DFT results

DFT-HSE06 predicts that the (100) face of SnGe₂ (space group I4̄m2, #119) (8.4 Å film, hydrogen-capped) has a calculated electronic band gap of 1.03 eV.